Simulation summary

## Pt(CH2)(CH3)(CO)2* dissociation into Pt(CH3)(CO)2* and CH2* on Pt(111)
harmonic transition-state theory on rev-vdW-DF2 results
remark: this method missed its lab check on barriers; a bond is so stretched that an adsorbate may be little more than its pieces; a ligand is bound by another atom than usual; the barrier may be far too high, as the path may not begin at the reactant's lowest pose
log10 of the forward rate constant in s⁻¹ (200 °C): 6.5
log10 of the forward rate constant in s⁻¹ (300 °C): 7.8
log10 of the forward rate constant in s⁻¹ (400 °C): 8.7

## the reaction Cu(cyclo[CH2CH2CHCHCH2CHCHCH])* → Cu* + cyclo[CH2CH2CHCHCH2CHCHCH]* on Al/Cu-terminated θ-CuAl2(101)
harmonic transition-state theory on optB88-vdW//rev-vdW-DF2 results
remark: the same calculation in rev-vdW-DF2 missed its lab check on barriers; the saddle has no imaginary mode on a rigid slab; the surface itself rearranges
log10 of the forward rate constant in s⁻¹ (200 °C): 6.9
log10 of the forward rate constant in s⁻¹ (300 °C): 7.8
log10 of the forward rate constant in s⁻¹ (400 °C): 8.4
log10 of the backward rate constant in s⁻¹ (300 °C, per site at unit coverages): 8.1

## the reaction HCOOH* → HCO* + OH* on Mo(321) precovered with 2.4 (Cp) per nm², 1.67 nm² cell
harmonic transition-state theory on r2SCAN+rVV10//rev-vdW-DF2 results
remark: the same calculation in rev-vdW-DF2 missed its lab check on clean surfaces' barriers; the layer has a lower arrangement that the search missed
log10 of the forward rate constant in s⁻¹ (200 °C): 11.6
log10 of the forward rate constant in s⁻¹ (300 °C): 11.9
log10 of the forward rate constant in s⁻¹ (400 °C): 12.1

## dissociation of adsorbed CH3OH into adsorbed CH3O and H on C2H5-precovered Ru(10-15) (5.9 C2H5 per nm²), slab cell with a surface area of 1.35 nm²
harmonic transition-state theory on rev-vdW-DF2 results
remark: this method missed its lab check on clean surfaces' barriers; the layer has a lower arrangement that the search missed; the search may have missed a lower arrangement of the layer
log10 of the forward rate constant in s⁻¹ (200 °C): 7.9
log10 of the forward rate constant in s⁻¹ (300 °C): 8.8
log10 of the forward rate constant in s⁻¹ (400 °C): 9.4

## the reaction Al(CH3CH(CH2)CH3)3I* + ZrI3* → Al(CH3CH(CH2)CH3)2I* + Zr(CH3CH(CH2)CH3)I3* on Al-terminated D023-ZrAl3(110)
harmonic transition-state theory on r2SCAN+rVV10//rev-vdW-DF2 results
remark: the same calculation in rev-vdW-DF2 missed its lab check on barriers; an adsorbate has partly split
log10 of the forward rate constant in s⁻¹ (200 °C, per site at unit coverages): -1.3
log10 of the forward rate constant in s⁻¹ (300 °C, per site at unit coverages): 0.9
log10 of the forward rate constant in s⁻¹ (400 °C, per site at unit coverages): 2.4

## CH3I* → CH3* + I* on η2-CuAl(001) (Al/Cu-terminated, axis convention b < c < a)
harmonic transition-state theory on r2SCAN+rVV10//rev-vdW-DF2 results
remark: the same calculation in rev-vdW-DF2 missed its lab check on barriers
log10 of the forward rate constant in s⁻¹ (200 °C): 7.1
log10 of the forward rate constant in s⁻¹ (300 °C): 8.0
log10 of the forward rate constant in s⁻¹ (400 °C): 8.6
log10 of the backward rate constant in s⁻¹ (300 °C, per site at unit coverages): -9.8
log10 of the reaction probability per collision from the gas (300 °C): -1.8

## Si2H6* splitting into 2 SiH3* on Si-terminated TaSi2(10-12) precovered with 6.5 I per nm², slab cell with a surface area of 1.53 nm²
harmonic transition-state theory on r2SCAN+rVV10//rev-vdW-DF2 results
remark: the same calculation in rev-vdW-DF2 missed its lab check on clean surfaces' barriers; the surface itself rearranges; an adsorbed state may be short-lived; the layer rearranges into a higher form than its reference, and a lower one may exist; the search may have missed a lower arrangement of the layer; no saddle, and the path may rise further
log10 of the forward rate constant in s⁻¹ (200 °C): -8.1
log10 of the forward rate constant in s⁻¹ (300 °C): -5.1
log10 of the forward rate constant in s⁻¹ (400 °C): -3.0

## the reaction Co(Me-amd)2* + O* → Co(Me-amd)* + CH3NC(CH3)(O)NCH3* on Co(0001), Me-amd: N,N'-dimethylacetamidinate
harmonic transition-state theory on RPBE//rev-vdW-DF2 results
remark: the saddle has no imaginary mode on a rigid slab; the barrier may be too low, as DFT didn't follow the whole path; DFT didn't follow the whole path
log10 of the forward rate constant in s⁻¹ (200 °C, per site at unit coverages): -8.6
log10 of the forward rate constant in s⁻¹ (300 °C, per site at unit coverages): -4.7
log10 of the forward rate constant in s⁻¹ (400 °C, per site at unit coverages): -1.9
log10 of the backward rate constant in s⁻¹ (300 °C, per site at unit coverages): 2.4

## reaction Ni(acac)2* → Ni(CH3C(O)CC(CH3)O)(acac)* + H* on Al/Ni-terminated NiAl(110) precovered with 1.8 CH3CH(CH2)CH3 per nm², 1.64 nm² cell, acac: acetylacetonate
harmonic transition-state theory on r2SCAN+rVV10//rev-vdW-DF2 results
remark: the same calculation in rev-vdW-DF2 missed its lab check on clean surfaces' barriers; may be too fast, as any rise to the separated fragments isn't counted
log10 of the forward rate constant in s⁻¹ (200 °C): -11.3
log10 of the forward rate constant in s⁻¹ (300 °C): -7.3
log10 of the forward rate constant in s⁻¹ (400 °C): -4.6

## Hf(N(CH3)2)_ads + H_ads → Hf_ads + HN(CH3)2_ads on a HfN(100) slab with a mixed Hf/N top layer
harmonic transition-state theory on optB88-vdW//rev-vdW-DF2 results
remark: the same calculation in rev-vdW-DF2 missed its lab check on barriers; the saddle is only one stage's, and another may be higher; DFT didn't follow the whole path
log10 of the forward rate constant in s⁻¹ (200 °C, per site at unit coverages): -9.8
log10 of the forward rate constant in s⁻¹ (300 °C, per site at unit coverages): -5.8
log10 of the forward rate constant in s⁻¹ (400 °C, per site at unit coverages): -2.9
log10 of the backward rate constant in s⁻¹ (300 °C, per site at unit coverages): 8.4

## surface reaction BH2OC(CF3)(CHC(CF3)(O))(ads) → hfac(ads) + BH2(ads) on Rh(100), hfac: hexafluoroacetylacetonate
harmonic transition-state theory on rev-vdW-DF2 results
remark: this method missed its lab check on barriers; a lower, chelated state may have been missed
log10 of the forward rate constant in s⁻¹ (200 °C): 6.7
log10 of the forward rate constant in s⁻¹ (300 °C): 7.8
log10 of the forward rate constant in s⁻¹ (400 °C): 8.5

## the reaction Ir(CH2CHCH2)(CO)3* → Ir(CH2CCH2)(CO)3* + H* on Ir(211) precovered with 5.5 H per nm², 1.82 nm² cell
harmonic transition-state theory on r2SCAN+rVV10//rev-vdW-DF2 results
remark: the same calculation in rev-vdW-DF2 missed its lab check on clean surfaces' barriers; an adsorbed state may be short-lived; it may split as it lands; may be too fast, as any rise to the separated fragments isn't counted
log10 of the forward rate constant in s⁻¹ (200 °C): 11.6
log10 of the forward rate constant in s⁻¹ (300 °C): 11.7
log10 of the forward rate constant in s⁻¹ (400 °C): 11.8

## surface reaction Al(CH2CHCH2)Cl_ads → AlCl_ads + CH2CHCH2_ads on Ni2Al3(10-11), Al termination
harmonic transition-state theory on r2SCAN+rVV10//rev-vdW-DF2 results
remark: the same calculation in rev-vdW-DF2 missed its lab check on barriers
log10 of the forward rate constant in s⁻¹ (200 °C): 4.7
log10 of the forward rate constant in s⁻¹ (300 °C): 6.4
log10 of the forward rate constant in s⁻¹ (400 °C): 7.5
log10 of the backward rate constant in s⁻¹ (300 °C, per site at unit coverages): 3.7

## CH2C(O)CHCCH* → CH2C(O)CHCC* + H* on Al/Ru-terminated RuAl(110)
harmonic transition-state theory on optB88-vdW//rev-vdW-DF2 results
remark: the same calculation in rev-vdW-DF2 missed its lab check on barriers
log10 of the forward rate constant in s⁻¹ (200 °C): 7.8
log10 of the forward rate constant in s⁻¹ (300 °C): 8.8
log10 of the forward rate constant in s⁻¹ (400 °C): 9.4
log10 of the backward rate constant in s⁻¹ (300 °C, per site at unit coverages): 7.2

## reaction TaCp2(NH)* → TaCp(NH)* + (Cp)* on N-terminated ε-TaN(10-11)
harmonic transition-state theory on RPBE//rev-vdW-DF2 results
remark: the barrier may be far too high, as the path may not begin at the reactant's lowest pose; an earlier saddle may be higher
log10 of the forward rate constant in s⁻¹ (200 °C): 12.1
log10 of the forward rate constant in s⁻¹ (300 °C): 12.5
log10 of the forward rate constant in s⁻¹ (400 °C): 12.9
log10 of the backward rate constant in s⁻¹ (300 °C, per site at unit coverages): 4.0

## surface reaction Si3H8(ads) + Cl(ads) → SiH3SiH2SiH2(ads) + HCl(ads) on Si-terminated HfSi(210) (lattice parameters b < c < a)
harmonic transition-state theory on rev-vdW-DF2 results
remark: this method missed its lab check on barriers; an adsorbate has partly split; a reactant or product has no intact minimum
log10 of the forward rate constant in s⁻¹ (200 °C, per site at unit coverages): -7.5
log10 of the forward rate constant in s⁻¹ (300 °C, per site at unit coverages): -3.8
log10 of the forward rate constant in s⁻¹ (400 °C, per site at unit coverages): -1.1

## the reaction Ni(CO)4* → Ni(CO)3* + CO* on Ni/Si-terminated NiSi(111) precovered with 6.9 CO per nm², 1.16 nm² cell
harmonic transition-state theory on optB88-vdW//rev-vdW-DF2 results
remark: the same calculation in rev-vdW-DF2 missed its lab check on clean surfaces' barriers; the surface itself rearranges; the layer rearranges into a higher form than its reference, and a lower one may exist; may be too fast, as any rise to the separated fragments isn't counted
log10 of the forward rate constant in s⁻¹ (200 °C): 4.8
log10 of the forward rate constant in s⁻¹ (300 °C): 5.7
log10 of the forward rate constant in s⁻¹ (400 °C): 6.3
log10 of the reaction probability per collision from the gas (300 °C, if the layer doesn't block it): -5.6

## elementary step SiCl4* → SiCl3* + Cl* on δ-phase Ni2Si(100) in the b < a < c axis setting (Ni termination) with Si pre-adsorbed at 15.3 per nm², slab cell with a surface area of 1.05 nm²
harmonic transition-state theory on RPBE//rev-vdW-DF2 results
remark: the reactant is unbound in this method, so this means little
log10 of the forward rate constant in s⁻¹ (200 °C): 2.7
log10 of the forward rate constant in s⁻¹ (300 °C): 4.3
log10 of the forward rate constant in s⁻¹ (400 °C): 5.5

## reaction SiCl4* → SiCl3* + Cl* on Si-terminated IrSi(011) (axes b < a < c) precovered with 10.2 P per nm², slab cell with a surface area of 1.57 nm²
harmonic transition-state theory on rev-vdW-DF2 results
remark: this method missed its lab check on clean surfaces' barriers; DFT didn't follow the whole path
log10 of the forward rate constant in s⁻¹ (200 °C): 5.3
log10 of the forward rate constant in s⁻¹ (300 °C): 6.5
log10 of the forward rate constant in s⁻¹ (400 °C): 7.4
log10 of the reaction probability per collision from the gas (300 °C): -6.5

## I atom transfer from adsorbed SiCl2I2 to the Si-terminated Mo5Si3(110) surface, leaving SiCl2I*
harmonic transition-state theory on r2SCAN+rVV10//rev-vdW-DF2 results
remark: the same calculation in rev-vdW-DF2 missed its lab check on barriers; DFT didn't follow the whole path
log10 of the forward rate constant in s⁻¹ (200 °C): 10.1
log10 of the forward rate constant in s⁻¹ (300 °C): 10.5
log10 of the forward rate constant in s⁻¹ (400 °C): 10.8
log10 of the backward rate constant in s⁻¹ (300 °C, per site at unit coverages): -4.5
log10 of the reaction probability per collision from the gas (300 °C): -0.5

## H loss from SiH3CH3* to form SiH2CH3* and H* on the Si-terminated (111) facet of C54-type TiSi2 already bearing 17.6 Ti adatoms per nm², slab cell with a surface area of 1.36 nm²
harmonic transition-state theory on r2SCAN+rVV10//rev-vdW-DF2 results
remark: the same calculation in rev-vdW-DF2 missed its lab check on clean surfaces' barriers; the program warned about an electronic state; an adsorbed state may be short-lived; it may split as it lands
log10 of the forward rate constant in s⁻¹ (200 °C): 12.9
log10 of the forward rate constant in s⁻¹ (300 °C): 12.9
log10 of the forward rate constant in s⁻¹ (400 °C): 13.0

## reaction CH3* → CH2* + H* on Si-terminated Mo3Si(110) precovered with 7.4 CH3 per nm², slab cell with a surface area of 1.35 nm²
harmonic transition-state theory on optB88-vdW//rev-vdW-DF2 results
remark: the same calculation in rev-vdW-DF2 missed its lab check on clean surfaces' barriers; the layer has a lower arrangement that the search missed; the barrier may be too high, as the path starts above the reactants' lowest state
log10 of the forward rate constant in s⁻¹ (200 °C): 2.2
log10 of the forward rate constant in s⁻¹ (300 °C): 4.1
log10 of the forward rate constant in s⁻¹ (400 °C): 5.4

## SiI2* → SiI* + I* on Co/Si-terminated CoSi2(110)
harmonic transition-state theory on rev-vdW-DF2 results
remark: this method missed its lab check on barriers; an adsorbate has partly split
log10 of the forward rate constant in s⁻¹ (200 °C): 9.5
log10 of the forward rate constant in s⁻¹ (300 °C): 10.0
log10 of the forward rate constant in s⁻¹ (400 °C): 10.4

## surface reaction HCl(a) → Cl(a) + H(a) over Al-terminated Al3Ti(110) precovered by Cl at 11.4 per nm², slab cell with a surface area of 1.4 nm²
harmonic transition-state theory on optB88-vdW//rev-vdW-DF2 results
remark: the same calculation in rev-vdW-DF2 missed its lab check on clean surfaces' barriers; the surface itself rearranges; the layer rearranges into a lower form than its reference; an adsorbed state may be short-lived; the layer has a lower arrangement that the search missed; counts from the reactant's rearranged layer; the top may be too high, as its layer is in a higher form than the reactant's; may include a further rebuilding of the surface
log10 of the forward rate constant in s⁻¹ (200 °C): 6.0
log10 of the forward rate constant in s⁻¹ (300 °C): 6.9
log10 of the forward rate constant in s⁻¹ (400 °C): 7.5
log10 of the backward rate constant in s⁻¹ (300 °C, per site at unit coverages): 2.2